Computed values

When a randomly mixed alloy of AgIn$_x$Al$_{1-x}$Te$_2$ (x = 0.35) in I$\bar{4}$2d, tetragonal is calculated with r2SCAN+rVV10, the mixing energy is 2.4 meV per atom, the mixing enthalpy interaction parameter is 0.042 eV per shared site, the D$_{calc}$ is 5.58 g/cm³ and the V/V$_{Vegard}$ − 1 is 0.0 %. We ran r2SCAN+rVV10 on a randomly mixed alloy of (Bi$_x$Ga$_{1-x}$)$_2$Te$_3$ (x = 0.6335) in R$\bar{3}$m, rhombohedral (remark: The cell didn't keep the structure that is given, since its atoms moved up to 1.1 Å from their sites, so its values are those of a distorted form) and found that its mixing energy is 6.2 meV per atom, its mixing enthalpy interaction parameter is 0.067 eV per shared site, its D$_{calc}$ is 6.79 g/cm³ and its V/V$_{Vegard}$ − 1 is 7.9 %. When a random alloy of LaV0.75Ti0.25O3 in Pnma is calculated with r2SCAN+U, the mixing energy is -10.4 meV per atom, the mixing enthalpy interaction parameter is -0.277 eV per shared site, the D$_{calc}$ is 6.41 g/cm³ and the V/V$_{Vegard}$ − 1 is 0.2 %. We ran r²SCAN on a random alloy of Hf0.733Zr0.267C in Fm-3m and found that its mixing energy is 2.5 meV per atom, its mixing enthalpy interaction parameter is 0.026 eV per shared site, its D$_{calc}$ is 10.98 g/cm³ and its V/V$_{Vegard}$ − 1 is 0.0 %. We ran r2SCAN+rVV10 on a randomly mixed alloy of Hg$_x$Ru$_{1-x}$S (x = 0.933) in F$\bar{4}$3m, cubic and found that its mixing energy is 40.6 meV per atom, its mixing enthalpy interaction parameter is 1.305 eV per shared site, its spin magnetisation per atom is 0.02 μ_B/atom, its D$_{calc}$ is 7.48 g/cm³ and its V/V$_{Vegard}$ − 1 is 0.5 %. We ran r²SCAN on a randomly mixed alloy of CuAl$_x$Sc$_{1-x}$O$_2$ (x = 0.233) in P6$_3$/mmc, hexagonal and found that its mixing energy is 30.2 meV per atom, its mixing enthalpy interaction parameter is 0.676 eV per shared site, its D$_{calc}$ is 4.70 g/cm³ and its V/V$_{Vegard}$ − 1 is 0.1 %. We ran r2SCAN+rVV10 on a randomly mixed alloy of Pb$_x$Cr$_{1-x}$Te (x = 0.633) in Fm$\bar{3}$m, cubic and found that its mixing energy is 76.3 meV per atom, its mixing enthalpy interaction parameter is 0.657 eV per shared site, its spin magnetisation per atom is 0.73 μ_B/atom, its D$_{calc}$ is 7.66 g/cm³ and its V/V$_{Vegard}$ − 1 is 1.0 %. When a randomly mixed alloy of ZnSn$_x$Si$_{1-x}$As$_2$ (x = 0.875) in I$\bar{4}$2d, tetragonal is calculated with r2SCAN+rVV10, the mixing energy is 5.7 meV per atom, the mixing enthalpy interaction parameter is 0.207 eV per shared site, the D$_{calc}$ is 5.47 g/cm³ and the V/V$_{Vegard}$ − 1 is 0.0 %. We ran r²SCAN on the random-alloy phase of CuB₀.₂₅Fe₀.₇₅S₂ in I-42d, No. 122 and found that its mixing energy is 13.6 meV per atom, its mixing enthalpy interaction parameter is 0.289 eV per shared site, its D$_{calc}$ is 4.22 g/cm³ and its V/V$_{Vegard}$ − 1 is 0.0 %. We ran r²SCAN on a randomly mixed alloy of (Ga$_x$Al$_{1-x}$)$_2$O$_3$ (x = 0.625) in R$\bar{3}$c, rhombohedral and found that its mixing energy is 10.4 meV per atom, its mixing enthalpy interaction parameter is 0.111 eV per shared site, its D$_{calc}$ is 5.60 g/cm³ and its V/V$_{Vegard}$ − 1 is 0.1 %. We ran r²SCAN on a randomly mixed alloy of LaIn$_x$Sc$_{1-x}$O$_3$ (x = 0.125) in Pnma, orthorhombic and found that its mixing energy is 0.5 meV per atom, its mixing enthalpy interaction parameter is 0.024 eV per shared site, its D$_{calc}$ is 5.96 g/cm³ and its V/V$_{Vegard}$ − 1 is 0.0 %. We ran r2SCAN+U on a random alloy of GdTi0.75Mn0.25O3 in Pnma and found that its mixing energy is -35.3 meV per atom, its mixing enthalpy interaction parameter is -0.941 eV per shared site, its spin magnetisation per atom is 1.05 μ_B/atom, its D$_{calc}$ is 7.08 g/cm³ and its V/V$_{Vegard}$ − 1 is 1.3 %.